## GaN (F-43m), under (111)[1-10] shear, all other stress components relaxed
r2SCAN results
volume strain ε_V under 1.4% applied shear strain: 0.0 %
volume strain ε_V under 3.5% applied shear strain: 0.0 %
volume strain ε_V under 7% applied shear strain: -0.1 %
volume strain ε_V under 10.5% applied shear strain: -0.4 %
volume strain ε_V under 14% applied shear strain: -0.7 %
volume strain ε_V under 17.5% applied shear strain: -1.1 %